Calculated properties

crystal & space group & case & method & remark & result & measured \\
\hline
non-crystalline SiO2 with 4.1 surface OH groups per square nanometer & - & reaction O-H* + Hf(NMe2)4 → O-Hf(NMe2)3* + HNMe2 (Hf(NMe2)4 = tetrakis(dimethylamido)hafnium) at a full inhibitor layer of methanesulfonic acid (bound by MeSO3H + OH* → CH3SO3* + H2O; 3.4 per nm²), less one molecule per cell,, A = 1.45 nm² per cell & ωB97M-V//r2SCAN+rVV10 & not checked against measurements; an unconfirmed saddle; one patch of a glass that a learned potential made; the slab has a lower form & transition-state energy relative to the separated reactants -0.98 eV; activation energy Ea referenced to the adsorbed state -0.06 eV & - \\
gas-phase reaction GeH3(NMe2) → GeH2(NMe2) + H & - & - & CCSD(T)//PBE0-D3(BJ) & - & enthalpy of bond dissociation at 298 K 337.7 kJ/mol & - \\
single gas-phase pair of neutral F and V atoms & - & lowest-energy state found, zero impact parameter, as a function of c.m. collision energy & scalar-relativistic MP2 & not checked against measurements & r_min(E = 1000 eV) 0.383 Å & - \\
bare (100) face of TiN & - & reaction [C6H6N]* + Ru(C6H6)(chd) → [C6H6N]Ru(C6H6)* + chd (Ru(C6H6)(chd) = (benzene)(1,3-cyclohexadiene)ruthenium) at a full inhibitor layer of aniline (bound by aniline → C6H6N* + ½ H2; 4.5 per nm²), 10 Pa gas pressure, 1.78 nm² cell & transition-state theory on rev-vdW-DF2//r2SCAN+rVV10 & not checked against measurements; from a constrained structure, not a true saddle; the final products' energy is unknown; with estimated vibrations & common logarithm of the net per-site reaction rate in s⁻¹ at 150 °C, competition from other reactions ignored -62.4; common logarithm of the net per-site reaction rate in s⁻¹ at 250 °C, competition from other reactions ignored -50.7; common logarithm of the net per-site reaction rate in s⁻¹ at 350 °C, competition from other reactions ignored -42.7 & - \\
conversion of adsorbed CH2CH(O)CHC and adsorbed oxygen into adsorbed CHCH(O)CHC and adsorbed OH on Ir(111) & - & - & harmonic transition-state theory on r2SCAN+rVV10//rev-vdW-DF2 & the same calculation in rev-vdW-DF2 missed its lab check on barriers; a much lower path may exist & log10(kf/s⁻¹) at 200 °C, per site at unit coverages -3.1; log10(kf/s⁻¹) at 300 °C, per site at unit coverages -0.3; log10(kf/s⁻¹) at 400 °C, per site at unit coverages 1.7; log₁₀(k_−1/s⁻¹), reverse step, per site with θ = 1 for each reacting adsorbate, T = 300 °C 4.7 & - \\
dangling bond on a silicon atom with two nitrogen and one oxygen nearest neighbors, in the vicinity of the Si2N2O/Si(001) interface & - & 3.4 Å into the amorphous Si2N2O from interface 2, total charge 0, reaction: Si-H → bare Si + H on a nearby anion & HISS + transition-state theory with a kT/h prefactor & one path at one site in one model; a route with other bond changes is lower; not checked against measurements & common logarithm of the forward rate coefficient in s⁻¹, with zero-point correction, at 125 °C -28.3; common logarithm of the forward rate coefficient in s⁻¹, with zero-point correction, at 400 °C -11.2; log10 of the ZPE-corrected reverse rate constant in s⁻¹ at 125 °C 8.7; log10 of the ZPE-corrected reverse rate constant in s⁻¹ at 400 °C 10.6 & - \\
porous organosilicate glass (SiCOH) with a CH3:Si ratio of 2:3 (Si27C18O45H54 model) & - & reaction Si-CH3 + H2O → Si-OH + CH4 of one molecule with one Si-CH3 bond, at one 1.84 Å Si–C linkage selected for a low-energy final state, target Si bonded to 3 O and 1 C, leaving C to 3 H and 1 Si, with Si–C–X angles of 110°, 111° and 111° & rev-vdW-DF2 on r2SCAN+rVV10 geometries & not checked against measurements; the glass is a bond-switching model & pre-reactive complex energy relative to the separated reactants (free molecule and empty glass) -0.09 eV & - \\
an O vacancy in amorphous Ga-Zn oxide (Ga:Zn = 1:1) & - & 162-atom sample no. 1 & DD-PBE0 + transition-state theory with r2SCAN prefactors & a learned potential made the glass; not checked against measurements & Ea(D) of the defect (q = +2, 100–400 °C) 1.90 eV; log₁₀(D₀ / cm² s⁻¹) for charge state +2, 100–400 °C -1.6 & - \\
(EtCp)Rh(COD)/O3 thermal ALD process for Rh on Rh(111) & - & doses: 10 Pa for 2 s then 100 Pa for 10 s, with 5 s purges, cod: 1,5-cyclooctadiene & a mean-field microkinetic model on rev-vdW-DF2 (worse than guessing on published processes) & this model missed its lab check; the model has no sink for the precursor's carbon, so any that stays limits growth; self-limited growth & net Rh loading per cycle at T = 200 °C 1.5 atoms/nm²; net Rh loading per cycle at T = 300 °C 1.4 atoms/nm²; net Rh loading per cycle at T = 400 °C 1.5 atoms/nm² & - \\
tetragonal WSi2 (tungsten disilicide) & I4/mmm, tetragonal & vacancy-mediated migration of tantalum, replacing tungsten, paired with a vacancy on the W sublattice, rich limits from elemental solids or vacancy formation energy falling to zero, secondary compounds ignored & r2SCAN & this method missed its lab check; may not be converged with the cell's size; a structure wasn't relaxed in its final electronic state; an upper bound; diffusion in real samples may be far faster & activation energy of diffusion with equilibrium vacancies, W-rich 10.43 eV; activation energy of diffusion with equilibrium vacancies, Si-rich 9.49 eV & - \\
Langmuir–Hinshelwood step SiI* + H* → HI* + Si* on Si-terminated Mo3Si(110) & - & - & rev-vdW-DF2 & not checked against measurements & reaction energy relative to isolated adsorbed species, without coadsorbate interactions 0.57 eV & - \\
otherwise H-covered GaN(0001) & - & reaction OH* + H* → H2O(g) (recombinative desorption) at two neighbouring top atoms (Ga-OH and Ga-H), H on three top atoms in four, 1.05 nm² cell & r2SCAN+rVV10 & not checked against measurements & reaction energy ΔEr to the isolated products 2.84 eV; ΔE_rxn (adsorbed products, before desorption) 1.60 eV; energy cost of desorbing the gaseous product from the surface 1.24 eV & - \\
Zr(NMe2)4 adsorbed on 4H-SiC(0001), with one OH on each top Si atom & - & non-dissociative adsorption, θ = 1.02 nm⁻² & ωB97M-V//r2SCAN+rVV10 & not checked against measurements; an idealized termination; at best metastable, as a reacted form is lower in r2SCAN+rVV10 & ΔE_ads (negative means binding) -1.01 eV & - \\
wurtzite-structure GaN with an overall cation-site Sc fraction of 50% and the dopants placed only in every other basal plane & - & Ga24Sc24N48 cell at its equilibrium lattice parameters & PBEsol & the same calculation in r2SCAN+rVV10 missed its lab check & ion-clamped dielectric constant perpendicular to c 6.68; ε∞,∥ 6.50 & - \\
wurtzite BeO & P63mc & - & r2SCAN + Boltzmann transport (3- and 4-phonon and isotope scattering) & not checked against measurements & lattice thermal conductivity perpendicular to the c axis at 300 K 352 W/m·K; κph(300 K) along c 357 W/m·K & thermal conductivity = 240 W/(m K) (298 K) \\
Cu (111), bare & - & reaction [C5H7O2]* + HfI4 → I* + [C5H7O2]HfI3* at a full inhibitor layer of acetylacetone (enol) (bound by Hacac → C5H7O2* + ½ H2; 2.7 per nm²), A = 1.48 nm² per cell & optB88-vdW//r2SCAN+rVV10 & not checked against measurements; a product has no bond to the surface, and might desorb & energy of the adsorbed products relative to the separated reactants -3.03 eV & - \\
bare Al(100) following hydrogen adsorption, 6.3 × 10¹⁴ cm⁻² H added & - & surface area of 1.27 nm² per cell & r2SCAN+rVV10 & this method missed its lab check on level shifts & work function 4.31 eV; shift in work function (ΔΦ) caused by the surface modification -0.11 eV & - \\
amorphous SiOC (9 at.% C, no H, modeled as Si42C10O64) & - & one Ar atom, saddle point at a single cell's diffusion bottleneck, in an Si7O7 ring, centered 2.26 Å from the closest atom of the guest-free glass, closest contact d(Ar–O) = 2.60 Å & r2SCAN+rVV10 & the glass is a bond-switching model & Bader charge on Ar -0.01 e; maximum host-atom displacement 0.35 Å; glass-network distortion energy ΔE_dist 0.39 eV & - \\
Ni/Si-terminated NiSi(111) with adsorbed CH3NCH2CH & - & - & RPBE//rev-vdW-DF2 & the same calculation in rev-vdW-DF2 missed its lab check & formation energy relative to CH4(g), NH3(g) and H2(g) 2.93 eV & - \\
gaseous InO⁻ & - & singlet, anion of: indium monoxide & ωB97X-D3(BJ) & - & ZPE 0.045 eV; harmonic wave number ν̃_harm 720 1/cm & - \\
gaseous Hf(iPr)(OMe)3 & - & name: isopropyltrimethoxohafnium & binary-encounter-Bethe (BEB) theory on Hartree-Fock orbitals with an ωB97M-V threshold & not checked against measurements; Hartree-Fock's electronic state may differ from DFT's & peak electron-impact total ionization cross section (TICS) 25.1 Å²; energy of the electron-impact ionisation cross-section maximum 80 eV & - \\
gas-phase dissociative electron attachment e⁻ + MeNHNH2 → CH3NHNH + H⁻ & - & parent molecule: methylhydrazine & B2GP-PLYP-D3(BJ)//ωB97X-D3(BJ) & not checked against measurements & thermodynamic threshold (T = 0 K) 2.80 eV & - \\
silicon-substituted ZrO2 in the antipolar Pbca structure with a dopant cation fraction of 12.5% and plane-by-plane filling of contiguous cation planes normal to the polar cell's b axis & - & Zr28Si4O64 cell at its equilibrium lattice parameters & r2SCAN+rVV10 & - & mean atomic charge of Si from Bader analysis 3.30 e; mean atomic charge of Zr from Bader analysis 2.69 e; mean atomic charge of O from Bader analysis -1.38 e & - \\
gas-phase dissociation MoOCl(OiPr)⁻ → MoOCl + OiPr⁻ & - & - & ωB97M-V//ωB97X-D3(BJ) & not checked against measurements & E_diss at 0 K 4.06 eV & - \\
single gas-phase pair of neutral Mg and Si atoms & - & lowest-energy state found, zero impact parameter, as a function of c.m. collision energy & scalar-relativistic r2SCAN & not checked against measurements & r_min(E = 1 eV) 1.899 Å; r_min(E = 3 eV) 1.751 Å; r_min(E = 10 eV) 1.472 Å; r_min(E = 30 eV) 1.120 Å; r_min(E = 100 eV) 0.808 Å; r_min(E = 300 eV) 0.593 Å & - \\
an extra Mo atom in amorphous SiOₓ with x = 1.5 & - & charge 0, mean over cells' lowest sites & r2SCAN+rVV10 on r2SCAN geometries & not checked against measurements; the glass is a bond-switching model & incorporation energy with respect to bulk Mo 2.95 eV; E_sol (ref. free Mo atom) -3.03 eV & - \\
fourth transition state in the aqueous cleavage of the Si-O bond of Si(OH)3-OSi(OH)3 (a cluster model of SiO2) by acid hydrolysis with H3O⁺ & - & 4 further explicit waters, etchant at 1 mol/L, associative path; at this point: Si-O breaks & B3LYP-D4/C-PCM & - & silicon–oxygen separation along the bond to the leaving group 2.185 Å; magnitude of the unstable-mode frequency 91 1/cm & - \\
layered hexagonal (held flat) AlN with In on 33.3% of the cation sites & - & clamped to the wurtzite phase's (0001) plane at +2% biaxial strain, one quasi-random Al32In16N48 cell & HSE06 on r2SCAN+rVV10 geometries & not checked against measurements & relative energy with respect to the wurtzite film 393.3 meV per formula unit & - \\
amorphous 2:2:1 indium-gallium-zinc oxide & - & Ga atom (bonded to 5 O at 1.82 to 2.23 Å), quenched, defect-free, sample ID 7 & r2SCAN & such values missed their lab check; a learned potential made the glass & nuclear quadrupole coupling constant C_Q of ⁷¹Ga -28.0 MHz; EFG asymmetry parameter η 0.23 & - \\
orthorhombic MoP2 (molybdenum diphosphide) & Cmc2_1, orthorhombic & r2SCAN-relaxed structure, a < c < b & LAK & - & ballistic-limit conductance per cross-sectional area, current crossing the (111) plane 0.157 ×10¹⁵ S/m² & - \\
ZnO & P63mc & Cd on Zn's site at the prismatic stacking fault on (11-20), with a shift of 1/2[1-101], charge 0 & r2SCAN & not checked against measurements & E_seg at the site nearest the fault plane, negative for binding -0.133 eV & - \\
atomic Cl on Co(0001)-(1×1)-H (H in fcc hollows) & - & adsorbate density 1.19 nm^-2 & vdW-DF2 & not checked against measurements & ΔE_ads (negative means binding) -1.86 eV; ΔE_ads relative to ½ Cl2(g) -0.72 eV & - \\